Computed values

[GLLB-SC] Ba2S3 in I41md, +1.5% uniaxial strain along [001]: computed bandgap energy = 3.12 eV
[LAK] Al1 Hf1 N3 Ru3 in P-6m2, #187, same cell size and shape as HfTi₃AlN₃: computed bandgap energy = 0.00 eV
[DFT (r2SCAN)] Ga2 N5 Sb1 Sc2 in I-4m2, #119: computed bandgap energy = 0.38 eV
[HSE06@PBE] Si2O3 in Cmcm: computed bandgap energy = 1.14 eV
[DFT-PBEsol] low-temperature Li₃AsO₄, -1.2% strain applied along the [001] axis: computed bandgap energy = 4.26 eV
[DFT-PBEsol] Ta2Se5 in I4/mmm, on the lattice of Ta2S5: computed bandgap energy = 0.00 eV
[DFT (r2SCAN)] CsKMnF4 in I4mm: computed bandgap energy = 2.66 eV
[DFT (r2SCAN)] HfZr2TiO8 in I-42m, -1% biaxial strain in the (110) plane: computed bandgap energy = 3.87 eV